Within r2SCAN+D3(BJ), the point defect Ga_{Se}⁰ (site 1 of 3) in InGa₃Se₃S (R3m) (supercell size: 32 atoms) is found to have an average outward breathing displacement of the defect's nearest neighbours of 0.098 angstrom and a displacement d_max of the most displaced host atom of 0.139 angstrom.
A neutral Ag vacancy (site 4 of 4) in Ag4CuIn (P3m1) (24-atom cell) was studied in DFT (r2SCAN), where its average outward breathing displacement of the defect's nearest neighbours equals -0.072 angstrom and its displacement d_max of the most displaced host atom equals 0.263 angstrom.
Within DFT (r2SCAN), the point defect Ge_{I}⁰ (site 1 of 2) in Sr₄GeTeI₂ (P2/m) (supercell size: 32 atoms) is found to have an average outward breathing displacement of the defect's nearest neighbours of -0.237 angstrom and a displacement d_max of the most displaced host atom of 0.286 angstrom.
Within DFT (r2SCAN), the point defect V_{Cd}⁰ (site 2 of 4) in magnesium cadmium zinc selenide (Mg₂Cd₄ZnSe₇) (R3m) (supercell size: 42 atoms) is found to have an average outward breathing displacement of the defect's nearest neighbours of -0.177 angstrom and a displacement d_max of the most displaced host atom of 0.211 angstrom.
A neutral C vacancy in Zr3C2Sn (P63/mmc) (36-atom cell) was studied in DFT (r2SCAN), where its average outward breathing displacement of the defect's nearest neighbours equals 0.080 angstrom and its displacement d_max of the most displaced host atom equals 0.091 angstrom.
Within DFT (r2SCAN), a neutral La vacancy in LaIrZn (Pnma) (24-atom cell) is found to have an average outward breathing displacement of the defect's nearest neighbours of -0.049 angstrom and a displacement d_max of the most displaced host atom of 0.185 angstrom.
A neutral Zr vacancy (14-fold site) in Zr6MnSn2 (P-62m) (27-atom cell) was studied in DFT (r2SCAN) (remark: doubtful: the result may have an error that comes from the set-up or the analysis), where its average outward breathing displacement of the defect's nearest neighbours equals -0.205 angstrom.
The point defect V_{Ru}⁰ in Mo-Ru-Al compound MoRu₄Al₃ (P4/mmm) (supercell size: 32 atoms) was studied in DFT (r2SCAN), where its average outward breathing displacement of the defect's nearest neighbours equals -0.048 angstrom and its displacement d_max of the most displaced host atom equals 0.064 angstrom.
The point defect V_{Zn}⁰ in La-Zn-Ga compound LaZnGa₃ (P1̄) (supercell size: 30 atoms) was studied in DFT (r2SCAN), where its average outward breathing displacement of the defect's nearest neighbours equals 0.066 angstrom and its displacement d_max of the most displaced host atom equals 0.267 angstrom.
Within DFT (r2SCAN), the point defect As_{Pd}⁰ in zirconium palladium arsenide (ZrPdAs) (P31m) (supercell size: 27 atoms) (remark: doubtful: the result may have an error that comes from the set-up or the analysis) is found to have an average outward breathing displacement of the defect's nearest neighbours of 0.266 angstrom.
The point defect V_{Se}⁰ (site 5 of 5) in Mo₄SSe₅Te₂ (P1) (supercell size: 24 atoms) was studied in r2SCAN+rVV10, where its average outward breathing displacement of the defect's nearest neighbours equals -0.046 angstrom and its displacement d_max of the most displaced host atom equals 0.055 angstrom.
Within DFT (r2SCAN), the point defect V_{N}⁰ (site 2 of 3) in titanium nitride (Ti₆N₅) (C2/m) (supercell size: 33 atoms) is found to have an average outward breathing displacement of the defect's nearest neighbours of 0.056 angstrom and a displacement d_max of the most displaced host atom of 0.064 angstrom.
Within DFT (r2SCAN), the point defect V_{Mg}⁰ in magnesium iron hydride (Mg₂FeH₆) (Fm3̄m) (supercell size: 36 atoms) is found to have an average outward breathing displacement of the defect's nearest neighbours of 0.073 angstrom and a displacement d_max of the most displaced host atom of 0.080 angstrom.
Within DFT (r2SCAN), the point defect N_{C}⁰ in Hf₂CN (R3m) (supercell size: 28 atoms) is found to have an average outward breathing displacement of the defect's nearest neighbours of -0.023 angstrom and a displacement d_max of the most displaced host atom of 0.024 angstrom.
Within DFT (r2SCAN), the point defect Ni_{Nb}⁰ in niobium nickel silicide (Nb₂NiSi₂) (Immm) (supercell size: 35 atoms) is found to have an average outward breathing displacement of the defect's nearest neighbours of -0.013 angstrom and a displacement d_max of the most displaced host atom of 0.122 angstrom.
The point defect V_{Cd}⁰ (site 1 of 2) in lead cadmium tin telluride (PbCdSnTe₃) (P1) (supercell size: 36 atoms) was studied in DFT-PBEsol, where its average outward breathing displacement of the defect's nearest neighbours equals 0.112 angstrom and its displacement d_max of the most displaced host atom equals 0.184 angstrom.